{"formula": "Li2Sr2Ni15", "sg": "R-3m", "case": "(10-11) surface", "xc": "r²SCAN", "surface energy per unit area [J/m2]": 1.50}
{"formula": "Ni6O7", "sg": "P-1", "xc": "r²SCAN", "shear modulus [GPa]": 89, "Young's modulus of elasticity [GPa]": 229}
{"formula": "YHfN2", "sg": "R-3m", "case": "Li interstitial", "xc": "r²SCAN", "binding energy of a single interstitial Li atom [eV]": -3.77, "intercalation voltage for one added Li atom [V]": -3.77, "partial atomic volume of a single added Li atom [Å3]": 8.2, "total magnetic moment of the cell with one extra Li atom relative to the pristine cell [μ_B]": 0.00}
{"formula": "CrNbSe5", "sg": "P21/m", "xc": "r2SCAN+rVV10", "density [g/cc]": 5.92, "energy relative to the most stable decomposition products [meV/atom]": -10, "cohesive energy of the solid [eV per atom]": 4.20, "N(EF) [per eV per atom]": 0.23}
{"formula": "Sc3Ni2Ir", "sg": "P-3m1", "xc": "r2SCAN+rVV10", "compression modulus [GPa]": 136}
{"formula": "Mg3Ag4Ga(01-18)", "sg": "R-3m", "xc": "RPBE", "remark": "on (01−18), nearest to Ag and Mg", "dissociative chemisorption energy of H2O with fragments on neighbouring sites at the RPBE level [eV]": -0.87}
{"formula": "La4As3S", "sg": "Cmmm", "xc": "r2SCAN+rVV10", "E_f [eV per atom]": -2.02}
{"formula": "Na4Ni5O10", "sg": "P-1", "xc": "r2SCAN+U+rVV10", "volume per atom [A^3/atom]": 10.0}
{"formula": "chalcopyrite ZnGeP2", "sg": "I-42d", "case": "Sb incorporated on the P sublattice", "xc": "the study of a defect (r2SCAN, against HSE06's band edges)", "energy of formation of the defect with the Fermi energy at the gap centre, in the growth limit that favours it [eV]": 0.62}
{"formula": "AgMg2InSe4", "sg": "Cm", "case": "Cu interstitial", "xc": "the study of a defect (r2SCAN+rVV10, against HSE06's band edges)", "energy of formation of the defect with the Fermi energy at the gap centre, in the growth limit that favours it [eV]": 0.84, "ΔEf of the interstitial (EF at mid-gap, μ of the pure element) [eV]": 0.69}
{"formula": "HfTaN", "sg": "P4/nmm", "case": "(110) surface", "xc": "GGA-PBEsol", "work function φ [eV]": 3.89}
{"formula": "Pr3Ag4Sn4", "sg": "Immm", "xc": "r²SCAN", "compression modulus [GPa]": 76}
{"formula": "yttrium scandium gallium garnet (Y3Sc2Ga3O12)", "xc": "HSE", "E_f [eV per atom]": -3.12}
{"formula": "Cs2MgSiO4", "sg": "Cmc21", "case": "neutral O vacancy, O-rich", "xc": "r2SCAN+U", "energy of formation [eV]": 6.31}
{"formula": "Li3YN2", "sg": "Ia-3", "case": "neutral N vacancy, N-rich", "xc": "r²SCAN", "energy of formation [eV]": 3.99}
{"formula": "zircon-type ScVO4", "sg": "I41/amd", "xc": "r2SCAN+rVV10", "energy separation to the next conduction band at the CBM [eV]": 0.87, "smallest energy separation to the next band among states near the valence band maximum [eV]": 0.16, "lowest hole effective mass in any crystal direction [m_0]": 2.97, "effective hole mass mh* along the direction of largest mass [m_0]": 5.78, "energy separation between the VBM and the opposite-spin valence band edge [eV]": 0.00, "energy separation between the highest and second-highest valence bands at the VBM k-point [eV]": 0.26}
{"formula": "Ba3V2O7", "sg": "I4/mmm", "xc": "r2SCAN+U", "shear modulus [GPa]": 61, "Young's modulus of elasticity [GPa]": 155}
{"formula": "Ba8Bi4O17", "sg": "Cm", "xc": "HSE", "theoretical band gap [eV]": 1.86}
{"formula": "Ca3AlN3(100)", "sg": "P21/c", "xc": "r2SCAN+rVV10", "VBM depth below vacuum [eV]": 2.33}
{"formula": "Li4Zr3S8", "sg": "P4132", "case": "element: S", "xc": "r2SCAN, initial state alone", "mean initial-state EB(S 2p3/2) [eV]": 159.47, "initial-state ΔEB of S 2p3/2 (max − min over sites) [eV]": 0.29}
{"formula": "Li32MnTa31O64", "sg": "P-6m2", "xc": "HSE", "theoretical band gap [eV]": 1.32}
{"formula": "MgNi3Si2", "sg": "C2/m", "xc": "r²SCAN", "elongation of the crystal's equilibrium form": 1.02, "flatness of the crystal's equilibrium form": 1.03, "Wulff area fraction of the main facet family [%]": 35.6, "average surface energy of the equilibrium crystal shape [J/m2]": 1.54, "formation energy E_f of 5 nm NPs [eV per atom]": -0.282, "Wulff crystal sphericity": 0.93}
{"formula": "YTa7O19", "sg": "P-6c2", "case": "Al interstitial", "xc": "the study of a defect (r2SCAN, against HSE06's band edges)", "energy of formation of the defect with the Fermi energy at the gap centre, in the growth limit that favours it [eV]": -3.30, "ΔEf of the interstitial (EF at mid-gap, μ of the pure element) [eV]": -5.27}
{"formula": "KAu2Cd4", "sg": "P42/mnm", "xc": "GGA-PBEsol", "density [g/cc]": 9.18, "N(EF) [per eV per atom]": 0.28}
{"formula": "beta-GeS2", "measured": "GeS2 (amorphous): bulk modulus = 13.5 GPa", "xc": "r2SCAN+rVV10", "compression modulus [GPa]": 15}
{"formula": "Hf2Ge(111)", "sg": "I4/mcm", "xc": "GGA-PBEsol", "work function φ [eV]": 3.93}
{"formula": "Sc4TlS2", "sg": "Cmcm", "xc": "r2SCAN+rVV10", "compression modulus [GPa]": 90}
{"formula": "PdAs2O6", "sg": "P-31m", "xc": "r²SCAN", "compression modulus [GPa]": 167}
{"formula": "ZrSn15O32", "sg": "Fmmm", "case": "(010) surface", "xc": "r²SCAN", "surface energy per unit area [J/m2]": 1.36}
{"formula": "CsNdCuTe3(010)", "sg": "Cmcm", "xc": "r²SCAN", "work function φ [eV]": 2.75}
{"formula": "BiAsTeSe2", "sg": "R3m", "xc": "r2SCAN+rVV10", "compression modulus [GPa]": 35}
{"formula": "Na4IrO4", "sg": "I4/m", "xc": "r²SCAN", "compression modulus [GPa]": 53}